Calculated properties

crystal & case & method & remark & result \\
\hline
amorphous Al$_{2}$O$_{3}$ with 7.2 OH/nm² & MoCl5 adsorbed, 1.11 nm² periodic slab model & r2SCAN+rVV10 & includes a rearrangement of the surface; one patch of a glass that a learned potential made; the reference surface relaxed to a lower form; the slab has a lower form & shortest distance from the molecule's Mo to the surface's O 1.84 Å; shortest distance from the molecule's Cl to the surface's Al 2.63 Å; shortest distance from the molecule's Cl to the surface's H 2.31 Å; elongation of the molecule's most stretched Mo-Cl bond on adsorption 9 %; net Bader charge of the adsorbed molecule -0.50 e \\
O-precovered Ru(0001) (θ = 0.25 ML, hcp hollows, 2×2 structure) & MoOCl4 adsorbed, 1.01 nm² periodic slab model & r2SCAN+rVV10 & - & shortest distance from the molecule's Mo to the surface's O 2.06 Å; shortest distance from the molecule's Mo to the surface's Ru 2.78 Å; shortest distance from the molecule's Cl to the surface's Ru 2.44 Å; elongation of the molecule's most stretched Mo-Cl bond on adsorption 16 %; net Bader charge of the adsorbed molecule -0.66 e \\
amorphous MoO$_{3}$ slab with a surface OH density of 4.1 per nm², modeling the native oxide on molybdenum & tetrakis(dimethylamido)molybdenum adsorbed, 1.46 nm² periodic slab model & r2SCAN+rVV10 & one patch of a glass that a learned potential made & shortest distance from the molecule's Mo to the surface's O 2.00 Å; net Bader charge of the adsorbed molecule 1.54 e \\
amorphous Ta$_{2}$O$_{5}$ with 4.7 OH/nm² & MoF6 adsorbed, 1.27 nm² periodic slab model & r2SCAN+rVV10 & includes a surface proton's move; one patch of a glass that a learned potential made; the slab has a lower form & shortest distance from the molecule's Mo to the surface's O 1.83 Å; shortest distance from the molecule's F to the surface's H 1.45 Å; elongation of the molecule's most stretched Mo-F bond on adsorption 11 %; net Bader charge of the adsorbed molecule -0.54 e \\
amorphous SiO$_{2}$ with 4.1 OH/nm² & MoO2Cl2 adsorbed on a full inhibitor layer of aniline (bound by aniline + OH* → C6H6N* + H2O; 3.4 per nm²), less one molecule per cell,, 1.45 nm² periodic slab model & r2SCAN+rVV10 & one patch of a glass that a learned potential made; the slab has a lower form & shortest distance from the molecule's Mo to the surface's O 2.48 Å; height of the precursor's Mo above the undisturbed layer's top heavy atom -1.8 Å; net Bader charge of the adsorbed molecule -0.08 e \\
OH-terminated a-WO$_{3}$ (4.1 OH/nm²) as a model for tungsten native oxide & MoOCl4 adsorbed, 1.46 nm² periodic slab model & r2SCAN+rVV10 & one patch of a glass that a learned potential made & shortest distance from the molecule's Mo to the surface's O 2.38 Å; shortest distance from the molecule's Cl to the surface's H 2.27 Å; net Bader charge of the adsorbed molecule 0.01 e \\
amorphous HfO2 with 6.7 OH per nm² & MoOCl4 adsorbed, 1.19 nm² cell & r2SCAN+rVV10 & includes a rearrangement of the surface; one patch of a glass that a learned potential made & shortest distance from the molecule's Mo to the surface's O 1.84 Å; shortest distance from the molecule's Cl to the surface's Hf 2.86 Å; shortest distance from the molecule's Cl to the surface's H 1.96 Å; elongation of the molecule's most stretched Mo-Cl bond on adsorption 14 %; net Bader charge of the adsorbed molecule -0.47 e \\